gallium dangling bond back-bonded to three N atoms with an Cl atom added, near the interface of SiO2 on the polar faces of GaN, interface 1 (SiO2 on Ga-polar GaN(0001)), 0.6 Å into the GaN; HSE06 hybrid DFT (remark: one site in one model; the passivant doesn't stay bonded at the defect; the defect moves or rebonds away from this site; this method missed its lab check); isotropic Ga-69 hyperfine coupling constant of the atom with the largest spin density, charge state -1: 3517.9 MHz
(V_N + 2H) defect near the interface of Al2O3 with the GaN(0001) substrate, interface 1 (Al2O3 on Ga-polar GaN(0001)), 4.1 Å into the GaN; HSE06 hybrid DFT (remark: one site in one model; this method missed its lab check); isotropic Ga-69 hyperfine coupling constant of the atom with the largest spin density, charge state +2: 1896.5 MHz
F-decorated V_N near the interface between Al2SiO5 and GaN(0001), interface 2 (Al2SiO5 on N-polar GaN(000-1)), 0.8 Å into the GaN; HSE06 hybrid DFT (remark: one site in one model; this method missed its lab check); isotropic Ga-69 hyperfine coupling constant of the atom with the largest spin density, charge state +1: 595.7 MHz
H interstitial near the a-SiO2/β-Ga2O3(-201) interface, on the a-SiO2 side, 1.6 Å from interface 2, bonds: 1 O at charge +1, 1 Ga at charge -1; HSE06 hybrid DFT (remark: one site in one model; the H stays a proton, with its electrons on the stack's own atoms; this method missed its lab check); isotropic Ga-69 hyperfine coupling constant of the atom with the largest spin density, charge state 0: 2416.6 MHz
V_O+2H defect near the interface of Al2O3 on GaAs(001) with an Ga-terminated surface, 0.1 Å into the amorphous Al2O3 from interface 1, the upper cation-terminated (001) face of GaAs against Al2O3; HSE06 hybrid DFT (remark: one site in one model; this method missed its lab check); isotropic Ga-69 hyperfine coupling constant of the atom with the largest spin density, charge state +1: 2632.1 MHz